Calculated properties

C14H10F3NO [P-1] by r²SCAN+rVV10 shifted to the HSE06 gap => long-wavelength refractive index 1.80, ε_inf 3.23, index of refraction at 589 nm 1.86, double refraction at long wavelengths 0.388, Δn at 589 nm 0.461, constringence 17
Bi1 O5 Rb1 Sr2 [Immm] by r²SCAN shifted to the HSE06 gap => long-wavelength refractive index 1.91, ε_inf 3.63, index of refraction at 589 nm 1.96, double refraction at long wavelengths 0.075, Δn at 589 nm 0.082, constringence 19
Br4 Np1 O1 [I4/m] by r²SCAN+rVV10 shifted to the HSE06 gap => long-wavelength refractive index 2.39, ε_inf 5.70, index of refraction at 589 nm 3.34, double refraction at long wavelengths 0.407, Δn at 589 nm 1.303, photon energy hν at the 1 per micron onset of direct absorption 1.97 eV
Bi1 Hg1 K1 S3 [P2_1/m] by r²SCAN shifted to the HSE06 gap with spin–orbit coupling => long-wavelength refractive index 2.62, ε_inf 6.86, index of refraction at 589 nm 3.04, double refraction at long wavelengths 0.332, Δn at 589 nm 0.603, photon energy hν at the 1 per micron onset of direct absorption 1.97 eV
Mg3 O4 V1 [Pm-3m] by r²SCAN+U shifted to the HSE06 gap => long-wavelength refractive index 1.85, ε_inf 3.41, index of refraction at 589 nm 1.88, constringence 38, photon energy hν at the 1 per micron onset of direct absorption 4.51 eV, computed onset energy in excess of the band gap E_g 1.67 eV
C19H13BrOS [P-1] by r²SCAN+rVV10 shifted to the HSE06 gap => long-wavelength refractive index 1.97, ε_inf 3.88, index of refraction at 589 nm 2.09, double refraction at long wavelengths 0.628, Δn at 589 nm 0.828, constringence 8.4
monoclinic wolframite ScNbO4 by r²SCAN shifted to the HSE06 gap => long-wavelength refractive index 2.16, ε_inf 4.68, index of refraction at 589 nm 2.22, double refraction at long wavelengths 0.109, Δn at 589 nm 0.120, constringence 30
As2 La4 O4 S5 [P1] by r²SCAN shifted to the HSE06 gap => long-wavelength refractive index 2.42, ε_inf 5.85, index of refraction at 589 nm 2.57, double refraction at long wavelengths 0.176, Δn at 589 nm 0.214, photon energy hν at the 1 per micron onset of direct absorption 2.75 eV
Ge2 Nb2 O7 [P2_1] by r²SCAN shifted to the HSE06 gap => long-wavelength refractive index 2.30, ε_inf 5.28, index of refraction at 589 nm 2.42, double refraction at long wavelengths 0.112, Δn at 589 nm 0.137, photon energy hν at the 1 per micron onset of direct absorption 3.06 eV
La2 Ni1 O6 Ti1 [R-3] by r²SCAN+U shifted to the HSE06 gap => long-wavelength refractive index 2.20, ε_inf 4.83, index of refraction at 589 nm 2.26, double refraction at long wavelengths 0.059, Δn at 589 nm 0.062, constringence 29
Al2 Ba3 Te6 [C2/c] by r²SCAN+rVV10 shifted to the HSE06 gap => long-wavelength refractive index 2.51, ε_inf 6.32, index of refraction at 589 nm 2.73, double refraction at long wavelengths 0.068, Δn at 589 nm 0.083, photon energy hν at the 1 per micron onset of direct absorption 2.90 eV
Na2CoCl2F2 [C2/m] by r²SCAN+U shifted to the HSE06 gap => long-wavelength refractive index 1.59, ε_inf 2.54, index of refraction at 589 nm 1.61, double refraction at long wavelengths 0.072, Δn at 589 nm 0.078, constringence 49